First-principles data

Formula & Space group & Method & Remark & Result \\
\hline
PrMn2O5 & Pbam & r²SCAN+U & - & net moment without 4f moments 0.00 μB per formula unit \\
Er$_{2}$Co(SO$_{4}$)$_{2}$(TeO$_{3}$)$_{2}$ & P$\bar{1}$, no. 2 & r²SCAN+U & - & net moment without 4f moments 3 μB per formula unit; magnetisation without 4f moments 0.12 T \\
RaSm$_{2}$Mn$_{2}$O$_{7}$ & I4/mmm, no. 139 & r²SCAN+U & 4f levels left out & net moment without 4f moments 8 μB per formula unit; magnetisation without 4f moments 0.59 T; spin polarisation at Fermi level percent without 4f moments 100 \\
Sm$_{2}$Co$_{5}$B$_{2}$ & Cmcm, no. 63 & r²SCAN & - & net moment without 4f moments 1.61 μB per formula unit; magnetisation without 4f moments 0.16 T; spin polarisation at Fermi level percent without 4f moments -13 \\
Ho$_{3}$Co$_{2}$Zn$_{4}$ & C2/m, no. 12 & r²SCAN & - & net moment without 4f moments 0.00 μB per formula unit \\
T′-phase Sm$_{2}$CuO$_{4}$ & - & r²SCAN+U & - & net moment without 4f moments 0.00 μB per formula unit \\
Nd4MnOSe6 & P63mc & r²SCAN & - & net moment without 4f moments 0.00 μB per formula unit \\
Ba$_{2}$NdMoO$_{6}$ & C2/m, no. 12 & r²SCAN+U & - & net moment without 4f moments 0.00 μB per formula unit \\